DFT results

| Compound | Space group | Case | Theory | Result |
|---|---|---|---|---|
| C1 Ge4 Si3 | Cm | - | SG4 | electronic DOS in a window of about ±0.4 eV centered on the Fermi energy 0.087 states/eV per atom |
| Pd2 Sn1 | P-62m | (10-10) slab, slab thickness = 12.8 Å | hybrid DFT (HSE06) | vacuum work function 4.64 eV |